{"compound": "monoclinic zirconium oxide", "space_group": "P2_1/c", "system": "Si dopant on a Zr site neighboring a Ge dopant on a Zr site, q = -1, S = 1/2, approximately C1 symmetry", "method": "DD-PBE0 on HSE06 geometries", "remark": "this charge is never the stable one", "N↑ − N↓ summed over all Ge atoms [electrons]": 0.47, "N↑ − N↓ summed over all O atoms [electrons]": 0.49, "N↑ − N↓ summed over all Si atoms [electrons]": 0.00, "N↑ − N↓ summed over all Zr atoms [electrons]": 0.04}
{"compound": "a-Ga-Zn-O (cation ratio Ga:Zn = 5:1)", "system": "O atom (bonded to 3 Ga; 3.72 Å from the defect) at interstitial H (charge -1; as a hydroxyl; nearest metals Ga at 2.4 Å, Ga at 2.5 Å, Ga at 2.5 Å, Ga at 2.6 Å and Zn at 2.6 Å)", "method": "LAK on r2SCAN geometries", "remark": "such values missed their lab check; a learned potential made the glass; metals trap two of the electrons; includes a lasting rearrangement of the glass", "C_Q (e²qQ/h) of ¹⁷O [MHz]": 5.41}
{"compound": "bulk InSb (F-43m) in which 6.25% of the indium sites are occupied by beryllium (impurity density 9.0×10²⁰ cm⁻³)", "system": "charge-neutral periodic doping, cell fixed to the undoped r2SCAN+rVV10 lattice, dopant site symmetry -43m", "method": "r2SCAN", "remark": "not checked against measurements", "average Be nearest-neighbor distance [Å]": 2.521, "magnitude of the Be off-centring from the lattice site [Å]": 0.00, "average distance from the original host atom to its nearest neighbors before substitution [Å]": 2.824}
{"compound": "W_Ru in a-Ru50Ti50", "system": "avg. over sites", "method": "PBEsol on r2SCAN geometries", "remark": "not checked against measurements; a learned potential made the glass", "site-substitution energy against elemental bulk W and Ru [eV]": 0.99}
{"compound": "β-Ga2O3", "space_group": "C2/m", "system": "Be on Ga's site, charge +1, spin 1, on the Ga site with 4 O at a mean 1.84 Å, about C1 symmetry, nucleus: Ga with 6 O at 1.91 to 2.13 Å, 4.25 Å from the atom with the most spin", "method": "DD-PBE0 on HSE06 geometries", "remark": "a lower, rearranged state exists", "⁶⁹Ga quadrupolar coupling constant CQ [MHz]": 17.3, "∫(ρ↑ − ρ↓) dV over the atom's Voronoi cell [electrons]": -0.005}
{"compound": "amorphous In-Ga oxide (In:Ga = 1:2)", "system": "O atom (neighbours Ga at 1.90 Å (which has 4 O), In at 2.08 Å (7 O), In at 2.25 Å (6 O), In at 2.28 Å (6 O)), defect-free, quenched sample 7, 1 eV broadening, energy scale calibrated to ZnO's measured peak", "method": "r2SCAN with half a core hole", "remark": "not checked against measurements; a learned potential made the glass", "O K-edge XANES peak height (absolute cross section, peak 1 of 2) [Mb]": 1.32, "peak absorption cross section at the oxygen K edge (2nd peak out of 2) [Mb]": 1.11}
{"compound": "diamond cubic silicon", "space_group": "Fd-3m", "system": "substitutional S impurity neighboring a substitutional S impurity, M_tot = 1 μ_B at q = +1, M_tot = 0 μ_B at q = 0", "method": "HSE06", "remark": "depends on the cell's size", "total mass-weighted distortion ΔQ (+1/0) [amu^½ Å]": 0.41, "max. atomic displacement, +1/0 [Å]": 0.02}
{"compound": "180°-twisted heterobilayer of CdCl2 atop HfSe2 sliding from the stacking sequence AbC AcB to AbC BaC", "system": "sites labeled bottom to top, uppercase for anions and lowercase for cations, strained to the same lattice parameter", "method": "LDA", "remark": "not checked against measurements", "τ_max for interlayer sliding out of AbC AcB stacking [MPa]": 323}